Simulation summary

Q: What does r²SCAN+U give for NaNpCl₅ (space group C2/c, no. 15)?
A: The avg. Bader vol. (Na) is 10.4 Å^3, the avg. Bader vol. (Np) is 18.6 Å^3 and the avg. Bader vol. (Cl) is 35.6 Å^3.

Q: What does r²SCAN+U give for Ba(VO)₂(PO₄)₂ (space group P2₁/c, no. 14)?
A: The avg. Bader vol. (Ba) is 24.7 Å^3, the avg. Bader vol. (V) is 7.7 Å^3, the avg. Bader vol. (P) is 2.8 Å^3 and the avg. Bader vol. (O) is 14.9 Å^3.

Task: estimate the DFT (r2SCAN) result for Ti₄Nb₂Zn₃C₃ (space group C2/c, no. 15).
Answer: avg. Bader vol. (Ti) 9.6 Å^3, avg. Bader vol. (Nb) 15.7 Å^3, avg. Bader vol. (Zn) 19.7 Å^3 and avg. Bader vol. (C) 12.1 Å^3

Task: estimate the DFT (r2SCAN) result for Ti₃Ni₂Al (space group Pmc2₁, no. 26).
Answer: avg. Bader vol. (Ti) 11.1 Å^3, avg. Bader vol. (Ni) 20.5 Å^3 and avg. Bader vol. (Al) 12.7 Å^3

Q: What does DFT (r2SCAN) give for CdO (cadmium oxide) (space group P4₂/mnm, no. 136)?
A: The avg. Bader vol. (Cd) is 18.5 Å^3 and the avg. Bader vol. (O) is 15.5 Å^3.

Task: estimate the DFT (r2SCAN) result for Nb₂V₃Mo₃ (space group Immm, no. 71).
Answer: avg. Bader vol. (Nb) 16.2 Å^3, avg. Bader vol. (V) 11.4 Å^3 and avg. Bader vol. (Mo) 18.4 Å^3

Q: What does DFT (r2SCAN) give for Ra₂CdWO₆ (space group Fm3̄m, no. 225)?
A: The avg. Bader vol. (Ra) is 25.1 Å^3, the avg. Bader vol. (Cd) is 13.6 Å^3, the avg. Bader vol. (W) is 8.5 Å^3 and the avg. Bader vol. (O) is 13.2 Å^3.

Q: What does DFT (r2SCAN) give for La₃Mg₃Zn₈ (space group Immm, no. 71)?
A: The avg. Bader vol. (La) is 24.0 Å^3, the avg. Bader vol. (Mg) is 10.5 Å^3 and the avg. Bader vol. (Zn) is 23.3 Å^3.

Q: What does DFT (r2SCAN) give for BaCoAl₄ (space group Pmma, no. 51)?
A: The avg. Bader vol. (Ba) is 28.2 Å^3, the avg. Bader vol. (Co) is 32.3 Å^3 and the avg. Bader vol. (Al) is 15.7 Å^3.

Q: What does r²SCAN+rVV10 give for Ta₅Te₈ (space group C2/m, no. 12)?
A: The avg. Bader vol. (Ta) is 16.3 Å^3 and the avg. Bader vol. (Te) is 31.4 Å^3.

Task: estimate the DFT (r2SCAN) result for BaRuAl₄ (space group Pmma, no. 51).
Answer: avg. Bader vol. (Ba) 28.9 Å^3, avg. Bader vol. (Ru) 39.2 Å^3 and avg. Bader vol. (Al) 15.7 Å^3

Task: estimate the r²SCAN+rVV10 result for K₃YPu₂Se₆ (space group C2/m, no. 12).
Answer: avg. Bader vol. (K) 21.4 Å^3, avg. Bader vol. (Y) 15.5 Å^3, avg. Bader vol. (Pu) 21.8 Å^3 and avg. Bader vol. (Se) 38.5 Å^3

Q: What does r²SCAN+rVV10 give for C₁₂H₈Br₂CoN₄ (space group Pnnm, no. 58)?
A: The avg. Bader vol. (Co) is 10.7 Å^3, the avg. Bader vol. (C) is 10.7 Å^3, the avg. Bader vol. (N) is 18.5 Å^3, the avg. Bader vol. (H) is 5.8 Å^3 and the avg. Bader vol. (Br) is 33.0 Å^3.

Task: estimate the DFT (r2SCAN) result for Sr₂PdCuP₂ (space group P6̄m2, no. 187).
Answer: avg. Bader vol. (Sr) 18.4 Å^3, avg. Bader vol. (Pd) 22.5 Å^3, avg. Bader vol. (Cu) 17.5 Å^3 and avg. Bader vol. (P) 25.8 Å^3

Task: estimate the r²SCAN+rVV10 result for CsRbAg2HfSe4 (space group P2).
Answer: avg. Bader vol. (Cs) 36.9 Å^3, avg. Bader vol. (Rb) 29.5 Å^3, avg. Bader vol. (Ag) 23.3 Å^3, avg. Bader vol. (Hf) 14.8 Å^3 and avg. Bader vol. (Se) 36.2 Å^3

Q: What does r²SCAN+rVV10 give for La₃YAs₄ (space group Cmmm, no. 65)?
A: The avg. Bader vol. (La) is 22.6 Å^3, the avg. Bader vol. (Y) is 16.6 Å^3 and the avg. Bader vol. (As) is 35.3 Å^3.

Task: estimate the DFT (r2SCAN) result for C14 Laves phase ThMn2 (space group P63/mmc).
Answer: avg. Bader vol. (Th) 25.5 Å^3 and avg. Bader vol. (Mn) 17.9 Å^3

Task: estimate the DFT (r2SCAN) result for ScHf₄Ru₅ (space group P4/mmm, no. 123).
Answer: avg. Bader vol. (Sc) 10.1 Å^3, avg. Bader vol. (Hf) 12.8 Å^3 and avg. Bader vol. (Ru) 21.3 Å^3

Q: What does DFT (r2SCAN) give for FePd₆Au₃ (space group P2₁/m, no. 11)?
A: The avg. Bader vol. (Fe) is 10.5 Å^3, the avg. Bader vol. (Pd) is 15.4 Å^3 and the avg. Bader vol. (Au) is 17.4 Å^3.

Task: estimate the DFT (r2SCAN) result for BaSrAuGe3 (space group Fmmm).
Answer: avg. Bader vol. (Ba) 27.1 Å^3, avg. Bader vol. (Sr) 20.8 Å^3, avg. Bader vol. (Au) 30.9 Å^3 and avg. Bader vol. (Ge) 26.8 Å^3

Q: What does DFT (r2SCAN) give for BaSrAuIn (space group Amm2, no. 38)?
A: The avg. Bader vol. (Ba) is 32.6 Å^3, the avg. Bader vol. (Sr) is 24.2 Å^3, the avg. Bader vol. (Au) is 42.1 Å^3 and the avg. Bader vol. (In) is 42.8 Å^3.

Q: What does DFT (r2SCAN) give for CrPt9Sn2 (space group P4/mmm)?
A: The avg. Bader vol. (Cr) is 9.6 Å^3, the avg. Bader vol. (Pt) is 17.0 Å^3 and the avg. Bader vol. (Sn) is 13.4 Å^3.

Task: estimate the DFT (r2SCAN) result for Ca2Rh5GeSi2 (space group P4/mbm).
Answer: avg. Bader vol. (Ca) 11.8 Å^3, avg. Bader vol. (Rh) 19.3 Å^3, avg. Bader vol. (Ge) 16.4 Å^3 and avg. Bader vol. (Si) 10.8 Å^3

Task: estimate the r²SCAN+rVV10 result for Pd₃CrTe₈ (space group C2/m, no. 12).
Answer: avg. Bader vol. (Pd) 18.2 Å^3, avg. Bader vol. (Cr) 12.2 Å^3 and avg. Bader vol. (Te) 29.1 Å^3

Q: What does r²SCAN+rVV10 give for Ba₃AgNbS₆ (space group R3̄c, no. 167)?
A: The avg. Bader vol. (Ag) is 21.4 Å^3, the avg. Bader vol. (Ba) is 25.9 Å^3, the avg. Bader vol. (Nb) is 11.8 Å^3 and the avg. Bader vol. (S) is 28.4 Å^3.

Q: What does DFT (r2SCAN) give for NaBeBO₃ (space group P1̄, no. 2)?
A: The avg. Bader vol. (Na) is 8.1 Å^3, the avg. Bader vol. (Be) is 1.4 Å^3, the avg. Bader vol. (B) is 1.6 Å^3 and the avg. Bader vol. (O) is 15.8 Å^3.

Task: estimate the DFT (r2SCAN) result for HfRh7As2 (space group I4/mmm).
Answer: avg. Bader vol. (Hf) 11.8 Å^3, avg. Bader vol. (Rh) 16.4 Å^3 and avg. Bader vol. (As) 13.2 Å^3

Task: estimate the r²SCAN+U+rVV10 result for RbScVCl₆ (space group P3̄1c, no. 163).
Answer: avg. Bader vol. (Rb) 28.3 Å^3, avg. Bader vol. (Sc) 9.6 Å^3, avg. Bader vol. (V) 11.3 Å^3 and avg. Bader vol. (Cl) 31.6 Å^3

Task: estimate the DFT (r2SCAN) result for Sc₄Pt₃Sn (space group R3̄m, no. 166).
Answer: avg. Bader vol. (Sc) 10.7 Å^3, avg. Bader vol. (Pt) 27.6 Å^3 and avg. Bader vol. (Sn) 24.9 Å^3

Q: What does DFT (r2SCAN) give for Ba₂Pd₄AuGe₃ (space group P4̄m2, no. 115)?
A: The avg. Bader vol. (Ba) is 24.3 Å^3, the avg. Bader vol. (Pd) is 21.2 Å^3, the avg. Bader vol. (Au) is 23.0 Å^3 and the avg. Bader vol. (Ge) is 19.2 Å^3.

Q: What does DFT (r2SCAN) give for Ta₂RhPt₆ (space group C2/m, no. 12)?
A: The avg. Bader vol. (Ta) is 11.8 Å^3, the avg. Bader vol. (Rh) is 14.3 Å^3 and the avg. Bader vol. (Pt) is 16.9 Å^3.

Task: estimate the r²SCAN+rVV10 result for C₁₂H₁₄BrNO₂ (space group P2₁, no. 4).
Answer: avg. Bader vol. (C) 9.2 Å^3, avg. Bader vol. (H) 6.2 Å^3, avg. Bader vol. (O) 16.0 Å^3, avg. Bader vol. (N) 10.8 Å^3 and avg. Bader vol. (Br) 35.2 Å^3